Calculated properties

LC-ωPBE-D3(BJ)/SMD//B3LYP-D4 with no outer waters and a literature proton hydration energy predicts that the aqueous equilibrium [GaCl3(H2O)] ⇌ [GaCl3(OH)]⁻ + H⁺ (remark: the same calculation in ωB97M-V/SMD missed its lab check; the method's mean absolute error on like measurements is 4.1 log units) has a negative base-10 logarithm of the acid dissociation constant at 25 °C of -1.4. r2SCAN-D4/SMD//B3LYP-D4 with 12 explicit outer waters gives the aqueous equilibrium [Cu(C2HO4)(H2O)2] ⇌ [Cu(C2O4)(H2O)]⁻ + H2O + H⁺ (ligand, in any protonation state: oxalate) (remark: the same calculation in ωB97M-V/SMD missed its lab check; the method's mean absolute error on like measurements is 2.6 log units) a negative base-10 logarithm of the acid dissociation constant at 25 °C of 1.4. ωB97M-V/SMD//B3LYP-D4 with no outer waters and a literature proton hydration energy predicts that the acid ionization of [Ti(H2O)6]³⁺ in water to H⁺ and the conjugate base [Ti(OH)(H2O)5]²⁺ (remark: this method missed its lab check; the method's mean absolute error on like measurements is 4.1 log units) has a negative base-10 logarithm of the acid dissociation constant at 25 °C of -7.2 and a standard Gibbs free energy of reaction at 25 °C of -41.3 kJ/mol. PBE0-D3(BJ)/SMD//B3LYP-D4 with no outer waters and a literature proton hydration energy gives the acid ionization of [Al(NH2OH)(H2O)5]³⁺ in water to H⁺ and the conjugate base [Al(NH2OH)(OH)(H2O)4]²⁺ (ligand, in any protonation state: hydroxylamine) (remark: the same calculation in ωB97M-V/SMD missed its lab check; the method's mean absolute error on like measurements is 4.1 log units) a negative base-10 logarithm of the acid dissociation constant at 25 °C of -1.4. ωB97M-V/SMD//B3LYP-D4 with 12 explicit outer waters gives the aqueous-phase deprotonation step [Si(C2H3O2)2(OH)2(H2O)] → [Si(C2H3O2)2(OH)3]⁻ + H⁺ (ligand, in any protonation state: acetate) (remark: this method missed its lab check; the method's mean absolute error on like measurements is 1.6 log units) a negative base-10 logarithm of the acid dissociation constant at 25 °C of -2.8 and a standard Gibbs free energy of reaction at 25 °C of -16.1 kJ/mol. ωB97M-V/C-PCM//B3LYP-D4 with no outer waters and a literature proton hydration energy gives the aqueous-phase deprotonation step [SnF(OH)3(H2O)2] → [SnF(OH)4(H2O)]⁻ + H⁺ (remark: the same calculation in ωB97M-V/SMD missed its lab check) a negative base-10 logarithm of the acid dissociation constant at 25 °C of 3.6. PBE0-D3(BJ)/SMD//B3LYP-D4 with no outer waters and a literature proton hydration energy gives the aqueous-phase deprotonation step [Nb(C6H6O7)(OH)3] → [Nb(C6H5O7)(OH)3]⁻ + H⁺ (ligand, in any protonation state: citrate) (remark: the same calculation in ωB97M-V/SMD missed its lab check; the method's mean absolute error on like measurements is 4.1 log units) a negative base-10 logarithm of the acid dissociation constant at 25 °C of -0.3. LC-ωPBE-D3(BJ)/SMD//B3LYP-D4 with no outer waters and a literature proton hydration energy gives [MoCl(H2O)5]²⁺(aq) ⇌ [MoCl(OH)(H2O)4]⁺(aq) + H⁺(aq) (remark: the same calculation in ωB97M-V/SMD missed its lab check; the method's mean absolute error on like measurements is 4.1 log units) a negative base-10 logarithm of the acid dissociation constant at 25 °C of 2.1. PBE0-D3(BJ)/SMD//B3LYP-D4 with 12 explicit outer waters gives the aqueous equilibrium [CoCl3(H2O)3]⁻ ⇌ [CoCl3(OH)]²⁻ + 2 H2O + H⁺ (remark: the same calculation in ωB97M-V/SMD missed its lab check; the method's mean absolute error on like measurements is 2.2 log units) a negative base-10 logarithm of the acid dissociation constant at 25 °C of 2.0. ωB97M-V/SMD//B3LYP-D4 with 12 explicit outer waters plus a DLPNO-CCSD(T) correction found without them predicts that the ionization of the monoanion [MoO3(H3SiO4)]⁻ to the dianion [MoO3(H2SiO4)]²⁻ and H⁺ in aqueous media (ligand, in any protonation state: silicate) (remark: the same calculation in ωB97M-V/SMD missed its lab check; the method's mean absolute error on like measurements is 1.9 log units) has a negative base-10 logarithm of the acid dissociation constant at 25 °C of 12.1. PBE0-D3(BJ)/SMD//B3LYP-D4 with no outer waters and a literature proton hydration energy predicts that the aqueous equilibrium [Ru(OH)(H2O)5]⁺ ⇌ [Ru(OH)2(H2O)4] + H⁺ (remark: the same calculation in ωB97M-V/SMD missed its lab check; the method's mean absolute error on like measurements is 4.1 log units) has a negative base-10 logarithm of the acid dissociation constant at 25 °C of 14.7. r2SCAN-D4/SMD//B3LYP-D4 with no outer waters and a literature proton hydration energy gives the aqueous-phase deprotonation step [BF2(OH)(H2O)] → [BF2(OH)2]⁻ + H⁺ (remark: the same calculation in ωB97M-V/SMD missed its lab check; the method's mean absolute error on like measurements is 4.0 log units) a negative base-10 logarithm of the acid dissociation constant at 25 °C of -0.2. r2SCAN-D4/SMD//B3LYP-D4 with no outer waters and a literature proton hydration energy predicts that the aqueous equilibrium [WOF3(OH)(H2O)] ⇌ [WO2F3(H2O)]⁻ + H⁺ (remark: the same calculation in ωB97M-V/SMD missed its lab check; the method's mean absolute error on like measurements is 4.0 log units) has a negative base-10 logarithm of the acid dissociation constant at 25 °C of -3.0. LC-ωPBE-D3(BJ)/SMD//B3LYP-D4 with no outer waters and a literature proton hydration energy predicts that the loss of H⁺ from the monoanion HSO3⁻ to form the dianion SO3²⁻ in water (ligand, in any protonation state: sulfite) (remark: the same calculation in ωB97M-V/SMD missed its lab check; the method's mean absolute error on like measurements is 3.8 log units) has a negative base-10 logarithm of the acid dissociation constant at 25 °C of 16.6. ωB97M-V/SMD//B3LYP-D4 with 12 explicit outer waters plus a DLPNO-CCSD(T) correction found without them gives the loss of H⁺ from the monoanion HS2O3⁻ to form the dianion S2O3²⁻ in water (ligand, in any protonation state: thiosulfate) (remark: the method's mean absolute error on like measurements is 1.0 log units; a structure keeps a stray imaginary mode) a negative base-10 logarithm of the acid dissociation constant at 25 °C of 2.3. DLPNO-CCSD(T)/CBS//B3LYP-D4 plus ωB97M-V/SMD solvation with no outer waters and a literature proton hydration energy gives the ionization of the monoanion [PdCl3(H2O)]⁻ to the dianion [PdCl3(OH)]²⁻ and H⁺ in aqueous media (remark: the same calculation in ωB97M-V/SMD missed its lab check; the method's mean absolute error on like measurements is 4.4 log units) a negative base-10 logarithm of the acid dissociation constant at 25 °C of 12.6. ωB97M-V/SMD//B3LYP-D4 with 12 explicit outer waters gives [Mn(OH)(H2O)5]²⁺(aq) ⇌ [Mn(OH)2(H2O)4]⁺(aq) + H⁺(aq) (remark: this method missed its lab check; the method's mean absolute error on like measurements is 1.6 log units; a structure keeps a stray imaginary mode) a negative base-10 logarithm of the acid dissociation constant at 25 °C of 2.8 and a standard Gibbs free energy of reaction at 25 °C of 15.9 kJ/mol. ωB97M-V/SMD//B3LYP-D4 with no outer waters and a literature proton hydration energy predicts that [Ni(C3H4N2)(H2O)5]²⁺(aq) ⇌ [Ni(C3H4N2)(OH)(H2O)4]⁺(aq) + H⁺(aq) (ligand, in any protonation state: pyrazole) (remark: this method missed its lab check; the method's mean absolute error on like measurements is 4.1 log units) has a negative base-10 logarithm of the acid dissociation constant at 25 °C of 8.7 and a standard Gibbs free energy of reaction at 25 °C of 49.6 kJ/mol. ωB97M-V/C-PCM//B3LYP-D4 with no outer waters and a literature proton hydration energy gives the aqueous deprotonation reaction [Zn(CH2N5)(H2O)5]⁺ → [Zn(CH2N5)(OH)(H2O)2] + H⁺ + 2 H2O (ligand, in any protonation state: 5-aminotetrazolate) (remark: the same calculation in ωB97M-V/SMD missed its lab check) a negative base-10 logarithm of the acid dissociation constant at 25 °C of 7.3. ωB97M-V/SMD//B3LYP-D4 with no outer waters and a literature proton hydration energy gives the aqueous equilibrium [Bi(H2PO4)(H2O)7]²⁺ ⇌ [Bi(H2PO4)(OH)(H2O)4]⁺ + 2 H2O + H⁺ (ligand, in any protonation state: phosphate) (remark: this method missed its lab check; the method's mean absolute error on like measurements is 4.1 log units) a negative base-10 logarithm of the acid dissociation constant at 25 °C of -4.4 and a standard Gibbs free energy of reaction at 25 °C of -24.9 kJ/mol. ωB97M-V/SMD//B3LYP-D4 with 12 explicit outer waters predicts that the aqueous equilibrium [Cu(C6H5O7)(H2O)3]⁻ ⇌ [Cu(C6H5O7)(OH)(H2O)]²⁻ + H2O + H⁺ (ligand, in any protonation state: citrate) (remark: this method missed its lab check; the method's mean absolute error on like measurements is 1.6 log units) has a negative base-10 logarithm of the acid dissociation constant at 25 °C of 11.0 and a standard Gibbs free energy of reaction at 25 °C of 62.6 kJ/mol. ωB97M-V/C-PCM//B3LYP-D4 with no outer waters and a literature proton hydration energy gives WO2(OH)2(H2O)2(aq) = WO3(OH)⁻ + 2 H2O + H⁺ (remark: the same calculation in ωB97M-V/SMD missed its lab check) a negative base-10 logarithm of the acid dissociation constant at 25 °C of 1.0. PBE0-D3(BJ)/SMD//B3LYP-D4 with 12 explicit outer waters predicts that the reaction [InF2(H2O)4]⁺(aq) ⇌ [InF2(OH)(H2O)3](aq) + H⁺(aq) (remark: the same calculation in ωB97M-V/SMD missed its lab check; the method's mean absolute error on like measurements is 2.2 log units) has a negative base-10 logarithm of the acid dissociation constant at 25 °C of 6.4. ωB97M-V/SMD//B3LYP-D4 with no outer waters and a literature proton hydration energy gives the aqueous-phase deprotonation step [Zn(C3H2O4)(H2O)4] → [Zn(C3H2O4)(OH)(H2O)3]⁻ + H⁺ (ligand, in any protonation state: malonate) (remark: this method missed its lab check; the method's mean absolute error on like measurements is 4.1 log units) a negative base-10 logarithm of the acid dissociation constant at 25 °C of 12.0 and a standard Gibbs free energy of reaction at 25 °C of 68.7 kJ/mol. r2SCAN-D4/SMD//B3LYP-D4 with no outer waters and a literature proton hydration energy gives the aqueous-phase reaction C6H5NO2 = C6H4NO2⁻ + H⁺ (ligand, in any protonation state: picolinate) (remark: the same calculation in ωB97M-V/SMD missed its lab check; the method's mean absolute error on like measurements is 3.4 log units) a negative base-10 logarithm of the acid dissociation constant at 25 °C of 8.4. ωB97M-V/SMD//B3LYP-D4 with no outer waters and a literature proton hydration energy gives [Ni(C2H3N3)(H2O)5]²⁺(aq) ⇌ [Ni(C2H2N3)(H2O)5]⁺(aq) + H⁺(aq) (ligand, in any protonation state: 1,2,4-triazole) (remark: this method missed its lab check; the method's mean absolute error on like measurements is 4.1 log units) a negative base-10 logarithm of the acid dissociation constant at 25 °C of 4.2 and a standard Gibbs free energy of reaction at 25 °C of 23.9 kJ/mol. DLPNO-CCSD(T)/CBS//B3LYP-D4 plus ωB97M-V/SMD solvation with no outer waters and a literature proton hydration energy gives the ionization of the monoanion [TaOCl(OH)3(H2O)]⁻ to the dianion [TaOCl(OH)4]²⁻ and H⁺ in aqueous media (remark: the same calculation in ωB97M-V/SMD missed its lab check; the method's mean absolute error on like measurements is 4.4 log units) a negative base-10 logarithm of the acid dissociation constant at 25 °C of 9.3. PBE0-D3(BJ)/SMD//B3LYP-D4 with 12 explicit outer waters gives the aqueous equilibrium [Ru(C2H7O7P2)(H2O)5]²⁺ ⇌ [Ru(C2H6O7P2)(H2O)4]⁺ + H2O + H⁺ (ligand, in any protonation state: 1-hydroxyethane-1,1-diphosphonate) (remark: the same calculation in ωB97M-V/SMD missed its lab check; the method's mean absolute error on like measurements is 2.2 log units) a negative base-10 logarithm of the acid dissociation constant at 25 °C of -2.4. ωB97M-V/SMD//B3LYP-D4 with 12 explicit outer waters gives the aqueous-phase deprotonation step [MnO2(OH)2] → [MnO3(OH)]⁻ + H⁺ (remark: this method missed its lab check; the method's mean absolute error on like measurements is 1.6 log units; a relaxation didn't converge) a negative base-10 logarithm of the acid dissociation constant at 25 °C of 1.4 and a standard Gibbs free energy of reaction at 25 °C of 7.9 kJ/mol. PBE0-D3(BJ)/SMD//B3LYP-D4 with 12 explicit outer waters gives the aqueous equilibrium HNO2 ⇌ NO2⁻ + H⁺ (ligand, in any protonation state: nitrite) (remark: the method's mean absolute error on like measurements is 1.6 log units) a negative base-10 logarithm of the acid dissociation constant at 25 °C of 1.1. r2SCAN-D4/SMD//B3LYP-D4 with 12 explicit outer waters predicts that [Al(OH)(H2O)5]²⁺ = [Al(OH)2(H2O)3]⁺ + H2O + H⁺ (aqueous) (remark: the same calculation in ωB97M-V/SMD missed its lab check; the method's mean absolute error on like measurements is 2.6 log units) has a negative base-10 logarithm of the acid dissociation constant at 25 °C of 5.8. r2SCAN-D4/SMD//B3LYP-D4 with no outer waters and a literature proton hydration energy predicts that the aqueous-phase reaction C2H4O3 = C2H3O3⁻ + H⁺ (ligand, in any protonation state: glycolate) (remark: the same calculation in ωB97M-V/SMD missed its lab check; the method's mean absolute error on like measurements is 3.4 log units) has a negative base-10 logarithm of the acid dissociation constant at 25 °C of 4.8.